Calculated properties

the mean of r2SCAN and BEEF-vdW run on oxygen on a +2.5% strained silver (111) surface with a layer of gold just beneath the top atomic layer finished: adsorption energy E_ads of O at 1/4 monolayer = -0.57 eV, ΔE for exchanging the top two layers in the presence of oxygen = 0.10 eV atom⁻¹
r2SCAN (VASP, unrelaxed) run on As_Si defect with 2 Ti and 4 Si in its coordination shell at site 7 in plane 2 of the Si/a-Ti0.50Si0.50 junction (wide sample 1) finished: segregation energy E_seg from the bulk = -0.44 eV, shift in the Schottky barrier for electrons = -0.083 eV
r2SCAN (VASP, unrelaxed, k points: 2) run on a-Ti0.50Ge0.50/Ge contact sample 2 with interstitial B in the film (site 1, neighbors: 3 Ti, 5 Ge) finished: segregation energy E_seg from the bulk = -0.6 eV, shift in the Schottky barrier for electrons = -0.08 eV
HSE06 with spin–orbit coupling run on P dopant occupying Si site 19 in the amorphous Ti0.50Si0.50 contact film on Si (wide sample 5, neighboring atoms: 7 Ti and 2 Si) finished: segregation energy E_seg from the bulk = -0.93 eV, shift in the Schottky barrier for electrons = 0.007 eV
HSE06 (VASP, on relaxed structures, arrangements: 3, test path: True) run on antimony diffusion along the Si²⁺–O–Si⁴⁺ bridge (across site 5, ∠Si–O–Si = 130°) in Si(111)/SiO2 interface model A strained by -1.2% finished: energy barrier for the hop = 0.48 eV
HSE06 run on Ge hopping along O-Si⁴⁺-O at a Si(001)/SiO2 interface, model A (around 19: Si-O-Si 144° and 155°) finished: ΔE_f referenced to the same atom in the Si crystal = 2.91 eV, reaction energy of the hop = 1.24 eV, energy barrier for the hop = 1.88 eV
HSE06 run on K hopping along O-Al(for Si⁴⁺)-O in amorphous SiO2, model A (around 79: Si-O-Si 137° and 138°) finished: ΔE_f referenced to the same atom in the Si crystal = -11.06 eV
r2SCAN run on P_Si at the a-Ni0.50Si0.50/Si contact (plane 2, site 1, 4 Si neighbours, sample 3) finished: volume increase due to the dopant = -0.849 Å^3, remaining energy difference once the dopant is removed = 0.00082 eV, unsigned residual change in volume following dopant removal = 0.35 Å^3